the B-on-C substitutional center near the interface of SiO2 with the polar basal planes of 4H-SiC (3.8 Å from the SiO2/4H-SiC(0001) Si-face interface (interface 1), on the 4H-SiC side) was studied in r2SCAN (remark: one site in one model; shallow levels aren't counted), where its lowest-formation-energy charge state with the Fermi level at the valence band edge of 4H-SiC equals 0.00 e and its most stable charge state when E_F lies at the CBM of 4H-SiC equals -1 e.